DFT results

At the RPBE ΔSCF on r2SCAN+rVV10 geometries level, a C atom (in C5H14NSi; bonded to 3 H and N) of reacted SiMe3(NMe2) (split into C5H14NSi (on Ti) and H (on Ti)) on adsorbate-free Ti (0001) facet (coverage 0.84 × 10¹⁴ cm⁻²) (remark: its lab check passed, but had no case like this; other products may be lower) shows an EB(C 1s) (EF = 0, calibrated to one experimental line) of 285.85 eV.
At the transition-state theory on HSE06-D3(BJ)//r2SCAN+rVV10 with a ωB97M-V cluster correction level, the reaction O-SiH2Me* + H2O → O-SiHMe(OH)* + H2 (co-reactant's ligand exchange; following O-H* + SiH3Me → O-SiH2Me* + H2; the grafted Si is bonded to one O of the surface) on OH-covered a-SiO₂ with 4.1 OH sites per nm² (in-plane supercell area of 1.45 nm²) (remark: r2SCAN+rVV10 missed its lab check on barriers; one patch of a glass that a learned potential made) shows a log10 of the pseudo-first-order rate constant (s⁻¹) for reaction of a free site with the gas at 1 Torr and 100 °C of -10.3, a log10 of the pseudo-first-order rate constant (s⁻¹) for reaction of a free site with the gas at 1 Torr and 200 °C of -8.1, a log10 of the pseudo-first-order rate constant (s⁻¹) for reaction of a free site with the gas at 1 Torr and 300 °C of -6.7, a log10 of the pseudo-first-order rate constant (s⁻¹) for reaction of a free site with the gas at 1 Torr and 400 °C of -5.6, a common logarithm of the rate coefficient in s⁻¹ for reaction from the adsorbed state at T = 100 °C of -7.0 and a common logarithm of the rate coefficient in s⁻¹ for reaction from the adsorbed state at T = 200 °C of -3.3.